With rev-vdW-DF2, we obtain for the elementary step Mo(C2H5)F2* + * → MoF2* + C2H5* on Mo(110) a Mo-C bond length in the transition state (breaking bond) of 2.37 angstrom, a transition-state imaginary-mode wavenumber with immobile slab atoms, sign dropped of 142 cm⁻¹, a Bader charge on the adsorbate in the transition state (net) of -0.96 e and a ZPE correction to E_a,fwd of -0.03 eV.